DFT results

rSCAN run on tetragonal ordered Ge0.625Sn0.375 (P-4m2) (remark: doubtful: it includes the strain energy of another functional's geometry) finished: formation energy from the elements = 0.08 eV per atom
r2SCAN meta-GGA run on tetragonal TaWRu3Co3 (P4mm) finished: formation energy from the elements = -0.01 eV per atom